cubic V-W-Cr compound VWCr2 (space group F-43m)
functional: r²SCAN
calculated density: 10.50 g/cm^3
ΔE vs. competing phases: 141 meV atom⁻¹
atomization energy per atom: 4.80 eV/atom
N(EF): 0.78 per eV per atom

triclinic La-Th-Ga compound La3Th4Ga3 (space group P-1)
functional: r²SCAN
formation energy per atom: -0.39 eV/atom